* reaction dmbd* → CH3C(CH)C(CH2)CH3* + H* on Ru(10-15), dmbd: 2,3-dimethylbutadiene: RPBE//rev-vdW-DF2 (remark: not checked against measurements) reaction energy (each species adsorbed separately) 0.52 eV
* the reaction MoF4* → MoF3* + F* on Mo(321): r2SCAN+rVV10//rev-vdW-DF2 (remark: this method puts whole depositions too far uphill) reaction energy (each species adsorbed separately) -0.74 eV